Computed values

We ran PET-OMAD-S (machine-learned potential) on Zr3Sc2Zn [P4/mmm] (remark: without LO-TO splitting) and found that its highest zone-center phonon is 179 cm⁻¹. When HgGa2Se4 [P-42m] is calculated with revTPSS, the formation energy is -0.47 eV per atom. When Si$_{6}$GeC$_{5}$ [P31m, trigonal] ([1$\bar{1}$00]–[0001] shear strain: +4.5%) is calculated with HSE06, the mean distance to the nearest neighbour is 1.926 Å, the shortest distance from Si to its first shell of neighbours is 1.861 Å and the longest distance from Si to its first shell of neighbours is 1.974 Å. When ZrReSe$_{3}$Te [P3m1, trigonal] (at 4 GPa) is calculated with rVV10, the calculated band gap is 0.00 eV. When In$_{4}$AlP$_{4}$As [Imm2, orthorhombic] (-1.5% equibiaxial strain in (010)) is calculated with PET-OMAD-S (machine-learned potential), the energy relative to the unstrained cell is 4.461 meV/atom and the mean in-plane stress, positive in tension is -1.909 GPa. When Nb$_{2}$W [I4/mmm, tetragonal] is calculated with HSE06, the lowest optical phonon at the zone centre (negative if imaginary) is 175.3 cm⁻¹. We ran GGA-PBEsol on Y$_{2}$AlGaW$_{2}$O$_{12}$ [P$\bar{3}$, trigonal] and found that its elastic constant C33 is 154.1 GPa, its elastic constant C44 is 66.35 GPa, its Poisson's ratio (Hill average) is 0.220, its longitudinal speed of sound in a polycrystal is 5.348 km/s, its transverse speed of sound in a polycrystal is 3.203 km/s and its elastic Debye temperature is 472.2 K. We ran HISS+SOC on MgRuPdIn [F$\bar{4}$3m, cubic] and found that its density of states within about 0.2 eV of the Fermi level is 0.272 states/eV per atom and its mean Fermi velocity is 8.536 10⁵ m/s.